α-cristobalite SiO2(101) with a single-silanol density of 4.9 nm⁻², band of the antisymmetric deformation of CH3 bonded to Si (6 modes per cell) at the reacting site before the step O-SiMe3* + WF6 → O-WF5* + SiMe3F (earlier: SiMe3(NMe2) binds at O-H and loses NMe2 as HNMe2), cell area 1.6 nm² / rev-vdW-DF2 (remark: not checked against measurements) / IR intensity per cell with the field normal to the surface 9.5 km/mol